Simulation summary

Formula	Symmetry	Case	Method	Remark	ΔE_sub [eV]
TiWPt₂Al₄	Pmm2	lead substituting for aluminum (site 2 of 4), sublattice concentration 1/16	AM05	doubtful: it includes the strain energy of another functional's geometry	2.49